DFT results

With HSE06, we obtain for CaOBr2 [Cm] a computed band gap of 3.51 eV.
Calculations on C20H26MnN4O12S2 [P-1] with r²SCAN+rVV10 shifted to the HSE06 gap yield a computed onset above band gap of 0.68 eV, an onset of direct absorption at 10 per μm of 5.31 eV, a direct absorption at 589 nm of 0.00 per μm and an efficiency of an ideal solar cell 0.5 μm thick by direct absorption of 2.8 %.
Calculations on NpSrK2Cl8 [P2/m] with r²SCAN+rVV10 shifted to the HSE06 gap yield a refractive index at long wavelengths of 1.77, an electronic permittivity of 3.14, a refractive index at 589 nm of 1.83, a birefringence at long wavelengths of 0.045, a birefringence at 589 nm of 0.066 and an onset of direct absorption at 1 per μm of 2.64 eV.
With r2SCAN, we obtain for VRh3Zn2 [P4/mmm] a nearest neighbours (Rh–Zn) of 2.57 Å and a nearest neighbours (V–Rh) of 2.57 Å.
Calculations on Ge19P4Br4 clathrate with r2SCAN yield a nearest neighbours (Ge–P) of 2.37 Å, a nearest neighbours (Ge–Ge) of 2.43 Å, a nearest neighbours (P–Br) of 3.34 Å and a nearest neighbours (Ge–Br) of 3.35 Å.
With r²SCAN+rVV10, we obtain for NpPb2KBr8 [P2/m] a magnetic moment of 0.33 μB/atom.
Calculations on Zn2Pd2LaBa [P-3m1] with r2SCAN yield a wavelength (dip in reflectance) of 420 nm and a reflectance (dip in reflectance) of 37 %.
Calculations on Pt3AuBe2 [P4/mmm] with r2SCAN yield a width of hyperbolic range of 0.00 eV and a mean interband ε2 from 800 to 2500 nm of 29.
With r²SCAN shifted to the HSE06 gap, we obtain for Ta4Ti3Ba2O18 [P21/c] an onset of direct absorption at 1 per μm of 4.78 eV, a computed onset above band gap of 0.22 eV, an onset of direct absorption at 10 per μm of 5.06 eV, a direct absorption at 589 nm of 0.00 per μm and an efficiency of an ideal solar cell 0.5 μm thick by direct absorption of 0.0 %.
With r2SCAN, we obtain for Zn6Ga2Al [C2/m] an electrons per atom (filled shells, Al 3p) of 2.6 and a band centre from the Fermi level (filled shells, Al 3p) of -4.28 eV.
Calculations on Bi4In5Mg2 [P2/m] with r²SCAN+rVV10 yield a states at the Fermi level of 0.39 per eV per atom.
With r2SCAN, we obtain for half-Heusler BiPdLu a volume of 24.0 Å³/atom.